The reaction O-H* + SiH3(NiPr2) → O-SiH3* + HNiPr2 (first ligand exchange) on hydroxylated wurtzite ZnO(0001) (5.6 bridging OH nm⁻²) (surface cell area 1.08 nm²) was studied in r2SCAN+rVV10 (remark: this method missed its lab check on barriers; a barrierless path may exist; a higher saddle may lie on the way; other bonds change too; the path ends above the lowest product, and the step's own rise may be far lower; the polar slab has an unscreened field), where its Ea,overall incl. desorption (largest energy increase from any state to a later one) equals 1.35 eV. Within RPBE//r2SCAN+rVV10, the reaction O-H* + O-Co(C5H5)* → (O)2Co* + CpH (later ligand exchange; following O-H* + CoCp2 → O-Co(C5H5)* + CpH; the grafted Co is bonded to one O and two OH of the surface) on hydroxylated α-Al2O3(0001) surface (15.3 bridging OH nm⁻²) (surface cell area 1.37 nm²) (remark: r2SCAN+rVV10 missed its lab check on barriers; a spin crossing wasn't calculated; the path ends above the lowest product, and the step's own rise may be far lower; the reference surface isn't in its lowest form; the surface rearranged as it relaxed) is found to have an Ea,overall incl. desorption (largest energy increase from any state to a later one) of 1.71 eV. Within RPBE on rescaled rev-vdW-DF2 geometries, outward S migration at ferromagnetic Ni(100) (θ = 1.8 S atoms nm⁻², segregation from the preferred site 2.15–4.3 Å deep to the preferred surface site) (remark: not checked against measurements; a host atom moved far off its site; the saddle leads to a state with a displaced host atom) is found to have an effective barrier for the overall process, ZPE not included of 0.01 eV. Within HSE06-D3(BJ)//r2SCAN+rVV10, the reaction OH* + HCOOH → O2CH* + H2O (surface group's replacement) on a-InGaZnO4 surface with an areal OH density of 6.9 × 10¹⁴ cm⁻² (1.16 nm² surface cell) (remark: not checked against measurements; no saddle was found; one patch of a glass that a learned potential made; the barrier from the intact adsorbed state is unknown) is found to have an overall ΔE‡ including the desorption step (greatest rise from any state to any that follows it) of 0.57 eV.